1. BiClSe (Pnma, no. 62): r²SCAN+rVV10 hole mass (along b) 1.0 m_e, hole mass (along a) 7.3 m_e, hole mass (along c) 9.3 m_e
2. β-Cu₂O₇P₂ (C2/m, no. 12): r2SCAN meta-GGA hole mass (at 4° from a) 2.7 m_e, hole mass (at 4° from the normal to the ab plane) 19 m_e, hole mass (along b) 25 m_e
3. SnSb2O6 (P-31m): r2SCAN meta-GGA hole mass (in the ab plane) 0.76 m_e, hole mass (along c) 0.50 m_e
4. CaN₂OW (Pmc2₁, no. 26): r2SCAN meta-GGA hole mass (along b) 1.1 m_e, hole mass (along a) 1.1 m_e, hole mass (along c) 1.1 m_e
5. Pb₅SeTe₄ (I4/mmm, no. 139): r²SCAN+rVV10 hole mass (in the ab plane) 0.13 m_e, hole mass (along c) 0.27 m_e
6. B₅LaO₁₀Zn (P2₁/c, no. 14): r2SCAN meta-GGA hole mass (along b) 11 m_e, hole mass (at 5° from the normal to the bc plane) 14 m_e, hole mass (at 5° from c) 30 m_e
7. CdCl₆LiSc (P3̄1c, no. 163): r2SCAN meta-GGA hole mass (in the ab plane) 11 m_e, hole mass (along c) 2.4 m_e
8. Ag₂C₂CaO₆ (P3̄, no. 147): r²SCAN+rVV10 hole mass (in the ab plane) 2.1 m_e
9. I₆MnRb₂Sn (R3̄, no. 148): r²SCAN+U+rVV10 hole mass (in the ab plane) 2.0 m_e, hole mass (along c) 1.7 m_e
10. BrCN₃Pr₂ (Cmmm, no. 65): r2SCAN meta-GGA hole mass (along c) 0.57 m_e, hole mass (along b) 2.7 m_e, hole mass (along a) 4.3 m_e
11. KNp₃O₉ (Pm, no. 6): r2SCAN meta-GGA hole mass (along b) 1.4 m_e, hole mass (at 5° from [101]) 39 m_e
12. Sr6AsP3 (P21/c): r²SCAN+rVV10 hole mass (at 10° from c) 2.7 m_e, hole mass (along b) 2.9 m_e, hole mass (at 10° from the normal to the bc plane) 3.5 m_e
13. NaP₂S₆Sb (P2₁/c, no. 14): r2SCAN meta-GGA hole mass (along b) 1.6 m_e, hole mass (at 9° from the normal to the ab plane) 2.5 m_e, hole mass (at 9° from a) 3.8 m_e
14. Rb5PTe (P4/mmm): r²SCAN+rVV10 hole mass (in the ab plane) 0.83 m_e, hole mass (along c) 1.9 m_e
15. C₁₈H₈N₄O₂ (C2/m, no. 12): r²SCAN+rVV10 hole mass (at 15° from [101]) 0.92 m_e, hole mass (along b) 4.0 m_e, hole mass (at 32° from c) 22 m_e
16. shirokshinite (F₂KMg₂NaO₁₀Si₄): r2SCAN meta-GGA hole mass (at 2° from a) 4.0 m_e
17. Na₃PaPu₃Se₈ (R3̄m, no. 166): r²SCAN+rVV10 hole mass (in the ab plane) 30 m_e
18. Ba₂CaSb₂ (P2₁/c, no. 14): r²SCAN+rVV10 hole mass (at 23° from [101]) 1.5 m_e, hole mass (along b) 4.0 m_e, hole mass (at 12° from [10−1]) 4.5 m_e
19. Ca₃SeTe₂ (P3̄m1, no. 164): r²SCAN+rVV10 hole mass (in the ab plane) 0.49 m_e, hole mass (along c) 0.96 m_e
20. CuO₈Ta₂Zn₂ (C2/c, no. 15): r2SCAN meta-GGA hole mass (along b) 8.8 m_e, hole mass (along c) 9.0 m_e, hole mass (normal to the bc plane) 31 m_e
21. AuPo₂Rb (P4/mbm, no. 127): r²SCAN+rVV10 hole mass (in the ab plane) 0.65 m_e, hole mass (along c) 6.6 m_e
22. SrLu2Se4 (Pnma): r²SCAN+rVV10 hole mass (along a) 0.30 m_e, hole mass (along c) 1.2 m_e, hole mass (along b) 2.0 m_e
23. ZnGaF5 (Immm): r2SCAN meta-GGA hole mass (along c) 1.3 m_e, hole mass (along a) 2.3 m_e, hole mass (along b) 4.8 m_e
24. Ir₂O₁₂S₃ (R3̄, no. 148): r2SCAN meta-GGA hole mass (in the ab plane) 17 m_e, hole mass (along c) 14 m_e
25. KSmF4 (Pnma): r2SCAN meta-GGA hole mass (along b) 14 m_e, hole mass (along c) 20 m_e, hole mass (along a) 22 m_e
26. BiCoF₆Li (P3̄1c, no. 163): r²SCAN+U hole mass (in the ab plane) 18 m_e, hole mass (along c) 8.9 m_e
27. BaPdO3 (P63mc): r2SCAN meta-GGA hole mass (in the ab plane) 9.2 m_e, hole mass (along c) 1.8 m_e
28. Pd₂Te₃ (Pmmn, no. 59): r²SCAN+rVV10 hole mass (along a) 0.35 m_e, hole mass (along b) 0.53 m_e, hole mass (along c) 0.77 m_e
29. I₆InO₁₈Rb₃ (P1̄, no. 2): r2SCAN meta-GGA hole mass (along [1−10]) 0.62 m_e, hole mass (at 5° from [110]) 3.3 m_e, hole mass (at 5° from the normal to the ab plane) 19 m_e
30. CdC₁₀N₂H₈I₂ (Cmmm, no. 65): r²SCAN+rVV10 hole mass (along c) 0.30 m_e, hole mass (along b) 11 m_e, hole mass (along a) 19 m_e
31. HfMnNa₂Te₄ (P2/m, no. 10): r²SCAN+rVV10 hole mass (along b) 0.31 m_e, hole mass (normal to the bc plane) 0.99 m_e, hole mass (along c) 2.4 m_e
32. BaCu₂HfSe₄ (I222, no. 23): r²SCAN+rVV10 hole mass (along c) 0.43 m_e, hole mass (along b) 0.44 m_e, hole mass (along a) 1.6 m_e